Simulation summary

Within GGA-PBEsol, ordered K1.5Rb0.5FCl (space group Pm, No. 6) (remark: doubtful: it includes the strain energy of another functional's geometry) is found to have a mixing energy relative to Rb2FCl and K2FCl in the Pma2 structure of -9.001 meV/atom.